Simulation summary

Crystal	Case	Method	Remark	Result
TiO2:Ta,N (rutile, 1 Ta_Ti + 1 N_O in 16 f.u.)	lowest-energy arrangement identified, zero stress, space group Cm (No. 8), axes of the ideal rutile cell with a ≤ b	r2SCAN+rVV10	this method missed its lab check; functionals disagree on how polar it is; the cell is polar, so this may be a frozen ferroelectric's response; undoped rutile TiO2 comes out much too soft	polar soft-mode frequency ωSM along a 56 cm-1; frequency of the b-polarised soft phonon 56 cm-1; soft phonon frequency for polarization along c 67 cm-1; soft-mode fraction of the ionic dielectric tensor component ε_ion,aa 0.21; fraction of the b-axis ionic permittivity due to the soft mode 0.21; fractional soft-mode contribution to ε_ion along c 0.43
8-formula-unit CaTiO3 perovskite supercell with 1 Hf substituted for Ti	stress-free, space group P1, pseudocubic axes a ≤ b ≤ c	LDA	the same calculation in r2SCAN+rVV10 missed its lab check; functionals disagree on how polar it is; the cell is polar, so this may be a frozen ferroelectric's response	polar soft-mode frequency ωSM along a 66 cm-1; frequency of the b-polarised soft phonon 62 cm-1; soft phonon frequency for polarization along c 83 cm-1; soft-mode fraction of the ionic dielectric tensor component ε_ion,aa 0.15; fraction of the b-axis ionic permittivity due to the soft mode 0.55; fractional soft-mode contribution to ε_ion along c 0.24
anatase-phase TiO2 with 1 Pb substituted for Ti and 1 O atom removed in a cell of 8 formula units	lowest-energy ordering found, mechanically free, monoclinic Cm, ideal anatase axes chosen so that a ≤ b	LDA	the same calculation in r2SCAN+rVV10 missed its lab check; the anatase cell is partly reconstructed	polar soft-mode frequency ωSM along a 178 cm-1; frequency of the b-polarised soft phonon 45 cm-1; soft phonon frequency for polarization along c 45 cm-1; soft-mode fraction of the ionic dielectric tensor component ε_ion,aa 0.17; fraction of the b-axis ionic permittivity due to the soft mode 0.20; fractional soft-mode contribution to ε_ion along c 0.12
rutile TiO2 supercell (8 formula units) with 1 Al and 1 Ta substituting for Ti atoms	lowest-energy configuration found, (110) film under -2% biaxial strain, space group Cm, ideal rutile axes with a ≤ b	LDA	the same calculation in r2SCAN+rVV10 missed its lab check; for one orientation of the dopants; the cell is polar, so this may be a frozen ferroelectric's response; r2SCAN+rVV10 missed a lab check of how strain shifts anatase's soft mode; undoped rutile TiO2 comes out much too soft	polar soft-mode frequency ωSM along a 61 cm-1; frequency of the b-polarised soft phonon 61 cm-1; soft phonon frequency for polarization along c 225 cm-1; soft-mode fraction of the ionic dielectric tensor component ε_ion,aa 0.13; fraction of the b-axis ionic permittivity due to the soft mode 0.13; fractional soft-mode contribution to ε_ion along c 0.23
anatase polymorph of TiO2 with substitution of 1 Ti by La and 1 O by Cl in every 8 formula units	lowest-energy ordering found, mechanically free, monoclinic Cm, ideal anatase axes chosen so that a ≤ b	LDA	the same calculation in r2SCAN+rVV10 missed its lab check; the anatase cell is partly reconstructed; its symmetry isn't settled	polar soft-mode frequency ωSM along a 15 cm-1; frequency of the b-polarised soft phonon 243 cm-1; soft phonon frequency for polarization along c 396 cm-1; soft-mode fraction of the ionic dielectric tensor component ε_ion,aa 0.16; fraction of the b-axis ionic permittivity due to the soft mode 0.14; fractional soft-mode contribution to ε_ion along c 0.15
perovskite-type BaTiO3 co-doped on the Ti sublattice with 1 Al and 1 Ta per 8 formula units	lowest-energy config. found, stress = 0, SG Cm, pseudocubic a ≤ b ≤ c	r2SCAN+rVV10	this method missed its lab check; the cell is polar, so this may be a frozen ferroelectric's response	polar soft-mode frequency ωSM along a 149 cm-1; frequency of the b-polarised soft phonon 149 cm-1; soft phonon frequency for polarization along c 182 cm-1; soft-mode fraction of the ionic dielectric tensor component ε_ion,aa 0.15; fraction of the b-axis ionic permittivity due to the soft mode 0.15; fractional soft-mode contribution to ε_ion along c 0.13
8-formula-unit BaTiO3 perovskite supercell with 6 Ca substituted for Ba	stress-free crystal modeled by one SQS with P42mc symmetry, pseudocubic lattice constants a ≤ b ≤ c	r2SCAN+rVV10	this method missed its lab check; the perovskite cell's tilts and polarity may come from its cation order; the cell is polar, so this may be a frozen ferroelectric's response	polar soft-mode frequency ωSM along a 82 cm-1; frequency of the b-polarised soft phonon 82 cm-1; soft phonon frequency for polarization along c 96 cm-1; soft-mode fraction of the ionic dielectric tensor component ε_ion,aa 0.71; fraction of the b-axis ionic permittivity due to the soft mode 0.71; fractional soft-mode contribution to ε_ion along c 0.24
anatase TiO2 with 2 Dy for Ti and 1 O vacancy in 16 formula units	lowest arrangement found, stress-free, space group P1, the ideal anatase cell's axes a ≤ b	PBEsol	the same calculation in r2SCAN+rVV10 missed its lab check; the anatase cell is probably only metastable; functionals disagree on whether it's polar; the cell is polar, so this may be a frozen ferroelectric's response	polar soft-mode frequency ωSM along a 237 cm-1; frequency of the b-polarised soft phonon 248 cm-1; soft phonon frequency for polarization along c 302 cm-1; soft-mode fraction of the ionic dielectric tensor component ε_ion,aa 0.19; fraction of the b-axis ionic permittivity due to the soft mode 0.16; fractional soft-mode contribution to ε_ion along c 0.09
Te-substituted anatase TiO2 (1 Te on Ti sites per 8 formula units)	stress-free P-42m crystal, ideal anatase frame, a no longer than b	LDA	the same calculation in r2SCAN+rVV10 missed its lab check; functionals disagree on whether it's polar	polar soft-mode frequency ωSM along a 105 cm-1; frequency of the b-polarised soft phonon 105 cm-1; soft phonon frequency for polarization along c 99 cm-1
a (001) superlattice of anatase TiO2 and SnO2	1 and 1 cation planes in turn, stress-free, space group I-4m2, the ideal anatase cell's axes a ≤ b	PBEsol	the same calculation in r2SCAN+rVV10 missed its lab check	polar soft-mode frequency ωSM along a 100 cm-1; frequency of the b-polarised soft phonon 100 cm-1; soft phonon frequency for polarization along c 318 cm-1; soft-mode fraction of the ionic dielectric tensor component ε_ion,aa 0.36; fraction of the b-axis ionic permittivity due to the soft mode 0.36; fractional soft-mode contribution to ε_ion along c 0.25
rutile TiO2 with 1 Si for Ti in 8 formula units	stress-free, space group C2/m, the ideal rutile cell's axes a ≤ b	PBEsol	the same calculation in r2SCAN+rVV10 missed its lab check; undoped rutile TiO2 comes out much too soft	polar soft-mode frequency ωSM along a 79 cm-1; frequency of the b-polarised soft phonon 79 cm-1; soft phonon frequency for polarization along c 114 cm-1; soft-mode fraction of the ionic dielectric tensor component ε_ion,aa 0.13; fraction of the b-axis ionic permittivity due to the soft mode 0.13; fractional soft-mode contribution to ε_ion along c 0.47
anatase TiO2/SiO2 (001) superlattice	3 and 1 cation planes in turn, stress-free, space group C2, the ideal anatase cell's axes a ≤ b	r2SCAN+rVV10	this method missed its lab check	polar soft-mode frequency ωSM along a 381 cm-1; frequency of the b-polarised soft phonon 381 cm-1; soft phonon frequency for polarization along c 437 cm-1; soft-mode fraction of the ionic dielectric tensor component ε_ion,aa 0.13; fraction of the b-axis ionic permittivity due to the soft mode 0.13; fractional soft-mode contribution to ε_ion along c 0.69
rutile TiO2 with 2 Al for Ti and 1 O vacancy in 16 formula units	lowest arrangement found, (001) film at -2% biaxial strain, space group Fmm2, the ideal rutile cell's axes a ≤ b	LDA	the same calculation in r2SCAN+rVV10 missed its lab check; the rutile cell can't hold a distortion that may lower it; functionals disagree on whether it's polar; the cell is polar, so this may be a frozen ferroelectric's response; r2SCAN+rVV10 missed a lab check of how strain shifts anatase's soft mode; undoped rutile TiO2 comes out much too soft	polar soft-mode frequency ωSM along a 90 cm-1; frequency of the b-polarised soft phonon 90 cm-1; soft phonon frequency for polarization along c 63 cm-1; soft-mode fraction of the ionic dielectric tensor component ε_ion,aa 0.24; fraction of the b-axis ionic permittivity due to the soft mode 0.24; fractional soft-mode contribution to ε_ion along c 0.14
anatase cell of 16 TiO2 units in which aluminum replaces 4 of the titanium atoms and 2 oxygen atoms are missing	stress-free P-1 cell, most stable atomic arrangement found, axes from the ideal anatase unit cell (a ≤ b)	LDA	the same calculation in r2SCAN+rVV10 missed its lab check; a lower form of the anatase cell exists	polar soft-mode frequency ωSM along a 301 cm-1; frequency of the b-polarised soft phonon 325 cm-1; soft phonon frequency for polarization along c 325 cm-1; soft-mode fraction of the ionic dielectric tensor component ε_ion,aa 0.10; fraction of the b-axis ionic permittivity due to the soft mode 0.17; fractional soft-mode contribution to ε_ion along c 0.12
rutile modification of TiO2	(111) epilayer, strain = 50% of the pseudomorphic value on MoO2, SG C2/c, ideal rutile axes a ≤ b	LDA	the same calculation in r2SCAN+rVV10 missed its lab check; r2SCAN+rVV10 missed a lab check of how strain shifts anatase's soft mode; undoped rutile TiO2 comes out much too soft	polar soft-mode frequency ωSM along a 110 cm-1; frequency of the b-polarised soft phonon 110 cm-1; soft phonon frequency for polarization along c 90 cm-1; soft-mode fraction of the ionic dielectric tensor component ε_ion,aa 0.24; fraction of the b-axis ionic permittivity due to the soft mode 0.24; fractional soft-mode contribution to ε_ion along c 0.44
a (101) superlattice of rutile TiO2 and SiO2	1 and 1 cation planes in turn, stress-free, space group P21, the ideal rutile cell's axes	r2SCAN+rVV10	this method missed its lab check; the cell is polar, so this may be a frozen ferroelectric's response; undoped rutile TiO2 comes out much too soft	polar soft-mode frequency ωSM along a 104 cm-1; frequency of the b-polarised soft phonon 85 cm-1; soft phonon frequency for polarization along c 200 cm-1; soft-mode fraction of the ionic dielectric tensor component ε_ion,aa 0.83; fraction of the b-axis ionic permittivity due to the soft mode 0.78; fractional soft-mode contribution to ε_ion along c 0.46
perovskite-type NdAlO3	R-3c phase, no external stress, a ≤ b ≤ c in pseudocubic notation	r2SCAN+rVV10	this method missed its lab check; functionals give different space groups	polar soft-mode frequency ωSM along a 158 cm-1; frequency of the b-polarised soft phonon 158 cm-1; soft phonon frequency for polarization along c 158 cm-1; soft-mode fraction of the ionic dielectric tensor component ε_ion,aa 0.38; fraction of the b-axis ionic permittivity due to the soft mode 0.37; fractional soft-mode contribution to ε_ion along c 0.37
RP-type layered perovskite Ba3Hf2O7	stress-free I4/mmm structure, axes of the undistorted Ruddlesden-Popper cell, a ≤ b	PBEsol	the same calculation in r2SCAN+rVV10 missed its lab check	polar soft-mode frequency ωSM along a 99 cm-1; frequency of the b-polarised soft phonon 99 cm-1; soft phonon frequency for polarization along c 121 cm-1; soft-mode fraction of the ionic dielectric tensor component ε_ion,aa 0.26; fraction of the b-axis ionic permittivity due to the soft mode 0.26; fractional soft-mode contribution to ε_ion along c 0.27
perovskite LaErO3	stress-free, space group Pnma, pseudocubic axes a ≤ b ≤ c	LDA	the same calculation in r2SCAN+rVV10 missed its lab check	polar soft-mode frequency ωSM along a 128 cm-1; frequency of the b-polarised soft phonon 128 cm-1; soft phonon frequency for polarization along c 74 cm-1; soft-mode fraction of the ionic dielectric tensor component ε_ion,aa 0.23; fraction of the b-axis ionic permittivity due to the soft mode 0.23; fractional soft-mode contribution to ε_ion along c 0.65
Ruddlesden-Popper Ba3Ti2O7	stress-free, space group Fmm2, the ideal Ruddlesden-Popper cell's axes a ≤ b	PBEsol	the same calculation in r2SCAN+rVV10 missed its lab check; functionals disagree on how polar it is; the cell is polar, so this may be a frozen ferroelectric's response	polar soft-mode frequency ωSM along a 146 cm-1; frequency of the b-polarised soft phonon 146 cm-1; soft phonon frequency for polarization along c 136 cm-1; soft-mode fraction of the ionic dielectric tensor component ε_ion,aa 0.52; fraction of the b-axis ionic permittivity due to the soft mode 0.52; fractional soft-mode contribution to ε_ion along c 0.10
8-formula-unit SrTiO3 perovskite supercell with 7 Ca substituted for Sr	stress-free crystal modeled by one SQS with Pm symmetry, pseudocubic lattice constants a ≤ b ≤ c	r2SCAN+rVV10	this method missed its lab check; functionals disagree on how polar it is; the cell is polar, so this may be a frozen ferroelectric's response; omits the quantum motion that keeps real SrTiO3 non-polar	polar soft-mode frequency ωSM along a 65 cm-1; frequency of the b-polarised soft phonon 51 cm-1; soft phonon frequency for polarization along c 89 cm-1; soft-mode fraction of the ionic dielectric tensor component ε_ion,aa 0.40; fraction of the b-axis ionic permittivity due to the soft mode 0.92; fractional soft-mode contribution to ε_ion along c 0.61
(Al, Mo) co-doped anatase TiO2 (2 Al_Ti + 1 Mo_Ti in 16 f.u.)	stress-free P-4m2 cell, most stable atomic arrangement found, axes from the ideal anatase unit cell (a ≤ b)	r2SCAN+rVV10	this method missed its lab check	polar soft-mode frequency ωSM along a 214 cm-1; frequency of the b-polarised soft phonon 214 cm-1; soft phonon frequency for polarization along c 260 cm-1; soft-mode fraction of the ionic dielectric tensor component ε_ion,aa 0.21; fraction of the b-axis ionic permittivity due to the soft mode 0.21; fractional soft-mode contribution to ε_ion along c 0.13
rutile TiO2 with 1 Zn for Ti and 1 O vacancy in 16 formula units	lowest arrangement found, stress-free, space group Cm, the ideal rutile cell's axes a ≤ b	LDA	the same calculation in r2SCAN+rVV10 missed its lab check; the cell is polar, so this may be a frozen ferroelectric's response; undoped rutile TiO2 comes out much too soft	polar soft-mode frequency ωSM along a 68 cm-1; frequency of the b-polarised soft phonon 68 cm-1; soft phonon frequency for polarization along c 63 cm-1; soft-mode fraction of the ionic dielectric tensor component ε_ion,aa 0.25; fraction of the b-axis ionic permittivity due to the soft mode 0.25; fractional soft-mode contribution to ε_ion along c 0.43
Hf-substituted anatase TiO2 (1 Hf on Ti sites per 8 formula units)	film with -2% equibiaxial strain in the (001) plane, P-4 symmetry, undistorted anatase axes ordered a ≤ b	r2SCAN+rVV10	this method missed its lab check; r2SCAN+rVV10 missed a lab check of how strain shifts anatase's soft mode	polar soft-mode frequency ωSM along a 260 cm-1; frequency of the b-polarised soft phonon 260 cm-1; soft phonon frequency for polarization along c 299 cm-1; soft-mode fraction of the ionic dielectric tensor component ε_ion,aa 0.54; fraction of the b-axis ionic permittivity due to the soft mode 0.54; fractional soft-mode contribution to ε_ion along c 0.41